Calculated properties

TaCr2B4 (Immm)
functional: GGA-PBEsol
N(E) within ~0.2 eV of E_F: 0.680 states/eV per atom

PtPd2Al (Fmmm)
functional: RPA@r2SCAN
formation energy per atom: -0.68 eV per atom

Na₂TlPTe₄ (I4̄2m)
functional: MS2
hole effective mass (harmonic mean over directions): 0.639 m₀

CrNi₂Al (Fm3̄m)
functional: MGGAC
N(E) within ~0.4 eV of E_F: 0.574 states/eV per atom
spin polarisation in the vicinity of the Fermi level: 8.06 %
maximum atom-resolved spin moment: 3.280 μB

TlGeS3 (P-31m)
functional: vdW-DF3-opt2
volume per atom: 23.3 Å³ per atom

RhNi₆AgAl₈ (Cmmm)
functional: GGA-PBEsol
N(E) within ~0.4 eV of E_F: 0.404 states/eV per atom

Ir2Pd2CoNi3Si4 (Fmm2), C2 order
functional: HSE
remark: doubtful: it includes the strain energy of another functional's geometry
ΔE relative to the Fmm2 configuration: -0.518 meV/atom

AgInSeTe (R3m), +1.2% biaxial strain parallel to (0001)
functional: WC
remark: doubtful
average electron speed at the Fermi level: 3.150 10⁵ m/s

ordered Mg₀.₅Cd₀.₅S₀.₈₇₅Se₀.₁₂₅ (P3m1)
functional: PET-OMat-S+D3(BJ) (machine-learned potential)
Hill shear modulus: 16.37 GPa
Hill-averaged Young's modulus: 44.81 GPa
elastic stiffness c11: 79.87 GPa
elastic stiffness c12: 49.23 GPa
elastic stiffness c13: 41.46 GPa
elastic stiffness c33: 89.65 GPa

Co8NiPt (P3m1)
functional: PET-OMat-S (machine-learned potential)
lowest q = 0 optical phonon frequency ν_opt (minus sign if imaginary): 41.38 1/cm

WV₄ (I4/m)
functional: PET-OMAD-S (machine-learned potential)
volume per atom: 13.5 Å³ per atom

CsLi2Br3 (P-4m2)
functional: AM05
volume per atom: 30.9 Å³ per atom

AuPd3 (Cmmm), at 3 GPa
functional: optB88-vdW
volume per atom: 15.8 Å³ per atom

Al3O (P6322), on the lattice of Sc3O
functional: r²SCAN
average nearest-neighbour interatomic distance: 2.316 angstrom
Al-site bond length averaged over the 2 nearest neighbours: 2.316 angstrom

NbSnS₂Se₂ (P3̄m1), +0.5% biaxial strain parallel to (0001)
functional: PBEsol+DMFT
largest paramagnetic-state d-shell local moment at long times: 0.204 μB
max. instantaneous d moment: 1.713 μB
quasiparticle mass enhancement factor m*/m_b: 1.154

TiSi₃NbC₅ (P3m1)
functional: GAM
N(E) within ~0.2 eV of E_F: 0.302 states/eV per atom